Computed values

LAK run on cubic CrRbKF6 in No. 216 finished: computed band gap = 0.00 eV
GGA-PBE run on monoclinic calcium metavanadate in No. 12, neutral Ca self-interstitial, 27-atom cell finished: total magnetic moment per cell = 2 μB, largest atomic spin magnetic moment = 0.350 μB
GGA-PBE run on orthorhombic AlGa3InSb5 in No. 44, neutral Ga vacancy (site 1 of 3), 30-atom cell finished: average outward displacement of the defect's nearest neighbors = -0.327 Å, maximum atomic displacement in the host lattice = 0.412 Å
GGA-PBEsol run on CsCl-type cobalt monoaluminide, (110) surface, 4.0 Å film finished: vacuum work function = 4.79 eV
optB88-vdW run on monoclinic InSc3N4 in No. 12, (010) surface, 4.9 Å film (remark: doubtful: it includes the strain energy of another functional's geometry) finished: specific surface energy = 2.86 J/m^2
DFT-LDA run on cubic BiNaSe2 in No. 227, (001) surface, 9.1 Å film finished: electron affinity χ = 3.83 eV
GGA-PBEsol run on tetragonal VEuSe4 in No. 141 finished: largest atomic spin magnetic moment = 6.348 μB
GGA-PBEsol run on rhombohedral FeLa3O6 in No. 146 finished: E_f = -2.79 eV atom⁻¹
PET-OMat-S (machine-learned potential) run on rhombohedral PtRh in No. 166, neutral Pt vacancy, 32-atom cell, Rh-rich finished: formation enthalpy = 1.16 eV
DFT-LDA run on C15 NbCr2 in Fd-3m, Ti substituting for Cr, 1 in 16 (remark: doubtful: it includes the strain energy of another functional's geometry) finished: substitutional energy = -0.15 eV
PW91 run on C54 titanium disilicide finished: D(E) averaged from about 0.4 eV below to about 0.4 eV above EF = 0.361 states/eV per atom
GGA-PBE run on ilmenite-type MgSnO3 in R-3 finished: E_f = -2.09 eV atom⁻¹
PBE+D3(BJ) run on trigonal NbSSe in No. 164 finished: a-axis lattice constant = 3.365 Å, unit cell dimension c = 12.17 Å, ρ = 5.677 g/cc, average nearest-neighbor distance = 2.503 Å, average interlayer spacing = 6.085 Å
PBEsol+D3(BJ) run on trigonal Zn3MgS2Se2 in No. 156, (11-20) surface, 4.0 Å film finished: E_vac − E_VBM = 6.29 eV
SevenNet-0 (machine-learned potential) run on CaMg3Se4 in Pm-3m finished: E_f = -1.38 eV atom⁻¹
SevenNet-0 (machine-learned potential) run on orthorhombic Pd3TaTi2Si3 in No. 38 finished: average volume per atom = 15.1 A^3/atom